DFT results

We ran HSE06 on GeHfIrMn (F-43m) and found that its calculated smallest direct gap is 1.100 eV, its shear modulus (Hill average) is 108.9 GPa, its Young's modulus (Hill average) is 280.5 GPa, its elastic constant C11 is 363.6 GPa, its elastic constant C12 is 149.4 GPa and its elastic constant C44 is 110.1 GPa.